First-principles data

crystal & system & method & remark & Fermi-referenced Mo 3d5/2 XPS binding energy calibrated to a single measured peak [eV] & ΔBE(Mo 3d5/2) vs. the substrate peak [eV] & Mo 3d5/2 initial-state shift vs. the substrate line [eV] & Mo 3d5/2 XPS shift due to final-state effects, measured from the substrate's own peak [eV] \\
\hline
O(2×1)/Mo(110) with threefold-hollow adsorption at θ_O = 0.5 & surface Mo atom (bonded to O and 10 Mo, and to C of the adsorbate; 1.0 Å below the adsorbate-free surface's top heavy atom) beside reacted AlEt3 (split into C4H10Al (on O) and C2H5 (on Mo)), areal coverage of 0.89 per square nanometer & r2SCAN ΔSCF on r2SCAN+rVV10 geometries & its lab check passed, but had no case like this; other products may be lower & 228.18 & 0.28 & 0.36 & -0.08 \\